Simulation summary

| formula | system | theory | remark | result |
|---|---|---|---|---|
| [Ca(C₂H₄NO₂)(H₂O)₅]⁺ + H₂O ⇌ [Ca(C₂H₄NO₂)(OH)(H₂O)₅] + H⁺ (aq) | ligand, in any protonation state: glycinate | PBE0-D3(BJ)/SMD//B3LYP-D4 with no outer waters and a literature proton hydration energy | the same calculation in ωB97M-V/SMD missed its lab check; the method's mean absolute error on like measurements is 4.1 log units | dissociation constant (pKa, 25 °C) 17.4 |
| [Au(C₂H₈N₂)(H₂O)₂]³⁺(aq) ⇌ [Au(C₂H₈N₂)(OH)(H₂O)]²⁺(aq) + H⁺(aq) | ligand, in any protonation state: ethylenediamine | ωB97M-V/SMD//B3LYP-D4 with 12 explicit outer waters | this method missed its lab check; the method's mean absolute error on like measurements is 1.6 log units | dissociation constant (pKa, 25 °C) -1.2; standard molar Gibbs energy of reaction at 25 °C -6.6 kJ mol⁻¹ |